Computed values

Compound  Symmetry  Method  Remark  ΔH_mix relative to Bi₂S₂Te (R3̄m) and Sb₂S₂Te (R3̄m) [meV per atom]
BiSbS₂Te  P2/m, No. 10  rVV10  doubtful: the cell and its end members may not have kept one structure  0.230